Compound; Space group; System; Theory; Density of states within about 0.4 eV of the Fermi level [states/eV per atom]
Te2 Ti1; #166; neutral vacant titanium site, 36-atom cell; HSE06+D3(BJ); 0.276